Calculated properties

Calculations on the etch step (*Si)GeCl3 + Cl(g) → *Si• + GeCl4(g) (Cl• breaking the last Ge-Si back bond, from the Ge side; once the site has reacted with 2 Cl2) on Si0.5Ge0.5(100)-(2×1), with one Cl on each dimer atom (at a site where one Ge atom starts bonded to Cl at 2.17, Cl at 2.18, Cl at 2.19, Si at 2.53 Å, 1.22 nm² cell) with HSE06-D3(BJ)//r2SCAN+rVV10 with a ωB97M-V cluster correction (remark: not checked against measurements; includes the strain of a crowded layer; one random arrangement of the alloy) yield an energy to desorb the gaseous product of 0.41 eV.
Calculations on the reaction Si-H* + SiH2(NMe2)2 → Si-SiH2(NMe2)* + HNMe2 (ligand exchange on a hydrogen-ended surface) on Si(100)-(2×1), with one H on each dimer atom (1.18 nm² cell) with HSE06-D3(BJ)//r2SCAN+rVV10 with a CCSD(T) cluster correction (remark: not checked against measurements; includes a rearrangement after desorption; the by-product is still bonded) yield an energy of desorption of the volatile reaction product of -0.23 eV.
Calculations on the ligand transfer F* + Si(CH3)3(NMe2) → NMe2* + SiF(CH3)3, which hands NMe2 to a top Ga atom (originally bonded to 3 F and 2 O) on F-terminated β-Ga$_{2}$O$_{3}$(010) (11.6 F/nm²) (surface unit cell of 1.37 nm²) with r2SCAN+rVV10 (remark: not checked against measurements; includes a rearrangement after desorption; the surface is metastable, as it has a lower form) yield an energy to desorb the gaseous product of -0.27 eV.
With HSE06-D3(BJ)//r2SCAN+rVV10 with a ωB97M-V cluster correction, we obtain for the etch step (*O)3Si(OH) + HF(g) + NH3(g) → (*O)2SiF(OH) + *OH + NH3(g) (HF breaking the Si-O back bond, with NH3 as the proton's relay) on noncrystalline SiO$_{2}$ with a mixed termination of Me3SiO (2.1 per nm²) and OH (2.1 per nm²) (surface Si with pre-reaction bonds to O of 1.60, 1.61, 1.62 and 1.65 Å, of which the 1.61 Å one breaks, lateral cell area 1.45 nm²) (remark: not checked against measurements; a better way to the gas may need less; one patch of a glass that a learned potential made; one site of one small amorphous model) an E$_{des}$ of the gaseous product of 0.55 eV.
With r2SCAN+rVV10, we obtain for the etch step *Ga + *AsH2 + HBr(g) → *Ga-Br + AsH3(g) (HBr turning AsH2 into AsH3, with its Br going to Ga; once the site has reacted with 2 HBr) on pristine In$_{0.5}$Ga$_{0.5}$As(110) (1.46 nm² supercell) (remark: not checked against measurements; a better way to the gas may need less; includes a rearrangement after desorption; the alloy is an ordered stand-in) an E$_{des}$ of the gaseous product of 0.10 eV.
Calculations on the reaction N-H* + Ta(NtBu)(NEtMe)3 → N-Ta(NtBu)(NEtMe)2* + HNEtMe (first ligand exchange) on θ-TaN(0001), with a full layer of NH in the places of the next N (surface cell area 0.89 nm²) with r2SCAN+rVV10 (remark: not checked against measurements; includes a rearrangement after desorption; its electronic state is in doubt) yield a desorption energy of the volatile product of -0.06 eV.
Calculations on the reaction N-H* + AlHMe2 → N-AlMe2* + H2 (first ligand exchange) on AlN(10-10), with one NH2 on each top Al and one H on each top N (0.93 nm² cell) with r2SCAN+rVV10 (remark: not checked against measurements; includes a rearrangement after desorption) yield a desorption energy of the volatile product of -1.11 eV.
With r2SCAN+rVV10, we obtain for the etch step (*Ge)GeBr3 + Br(g) → *Ge• + GeBr4(g) (Br• breaking the last Ge-Ge back bond; once the site has reacted with 2 HBr) on Ge(100)-(2×1) passivated with one H per dimer atom (two per dimer) (surface unit cell of 1.28 nm²) (remark: not checked against measurements; a structure isn't fully relaxed; its electronic state is in doubt) an energy to desorb the gaseous product of 0.46 eV.